## hafnium cadmium carbide (Hf4CdC3) in P6_3/mmc
PBEsol results
average DOS within approximately ±0.4 eV of the Fermi level: 0.304 states/eV per atom

## α2-trititanium aluminide, +1% equibiaxial strain in (11-20)
r2SCAN results
εzz (z normal to the (11-20) plane): -0.758 %

## scandium indium lead chloride (ScInPbCl6) in P312, +0.5% uniaxial strain parallel to [0001]
OFR2 results
calculated bandgap: 2.90 eV

## ordered SnS1.5Se0.5 in P3m1, +1% equibiaxial strain in (0001)
rev-vdW-DF2 results
electron band mass: 0.34 m_0

## Pb6S2SeTe3 in Pmmm, -1.5% biaxial strain in the (001) plane
r2SCAN results
remark: doubtful: the gap is so narrow that the bands may be crossed or inverted
calculated minimum direct band gap: 0.233 eV

## TaIrCoZn in F-43m
BLYP results
remark: doubtful: it includes the strain energy of another functional's geometry
formation energy per atom: -0.30 eV/atom

## palladium sulfide (PdS5) in C2/m
PBEsol results
average volume per atom: 19.0 Å³ per atom

## magnesium aluminum selenide (Mg2Al2Se5) in P-3m1, under 1 GPa
SCAN+rVV10 results
average volume per atom: 22.5 Å³ per atom

## potassium tungsten oxide (K4WO5) in I4
SevenNet-l3i5 (machine-learned potential) results
single-crystal elastic constant C11: 29.47 GPa
single-crystal elastic constant C12: 27.44 GPa
single-crystal elastic constant C13: 21.92 GPa
single-crystal elastic constant C33: 37.11 GPa
single-crystal elastic constant C44: 19.48 GPa

## intermetallic Ta3W2Ru3 in Imm2
PBEsol results
formation energy per atom: 0.00 eV/atom

## Fe5CoPt6 in Immm
PBEsol results
net spin moment: 1.53 μB/atom

## ordered Hf0.8Ti0.2Se1.6Te0.4 in P3m1
HSE06 results
average DOS within approximately ±0.4 eV of the Fermi level: 0.174 states/eV per atom